Computed values

r2SCANh predicts that InAl2P2Sb (space group I-4m2) has a computed band gap of 1.79 eV.

PBEsol gives Cd₂HfSnO₆ (space group #146) ((0001) biaxial strain, ε = -3%) (remark: without LO-TO splitting) a highest zone-center phonon of 757 cm-1.

r2SCAN predicts that Sn2Se3 (space group R-3m) (on the lattice of Sn2Te3) (remark: doubtful) has a density of states within about 0.2 eV of the Fermi level of 0.245 states/eV per atom.

LAK predicts that Ta₂P₃ (space group #187) has a formation energy of -0.66 eV/atom.

revTPSS predicts that PtCuAl₄ (space group #166) has a density of states within about 0.2 eV of the Fermi level of 0.341 states/eV per atom.

r2SCAN predicts that LaYO₄ (space group #1) ((010) biaxial strain, ε = +4.5%) has a lattice constant a of 5.818 Å, a lattice constant b of 5.460 Å, a lattice constant c of 6.090 Å, a density of 5.399 g/cm³, a mean distance to the nearest neighbour of 2.013 Å and a shortest distance from Y to its first shell of neighbours of 2.185 Å.

PET-OMAD-S (machine-learned potential) gives Ga₄In₂N₂Sb₃As (space group #1) a bulk modulus of 69 GPa.

r2SCAN predicts that Sr₂CaB₂O₆ (space group #12) has a mean electronic relative permittivity of 3.036 and a long-wavelength refractive index (mean over directions) of 1.742.